First-principles data

[r2SCAN meta-GGA] TaPt2 (space group I4/mmm), (001) surface, 16.8 Å film: mean NN distance = 2.734 angstrom, slab thickness between the outermost nuclei = 15.29 angstrom, shortest interatomic contact = 2.714 angstrom
[r2SCAN meta-GGA] NaRhS2(11-20) (space group P-3m1), 7.2 Å film: mean NN distance = 2.409 angstrom, slab thickness between the outermost nuclei = 5.472 angstrom, shortest interatomic contact = 2.256 angstrom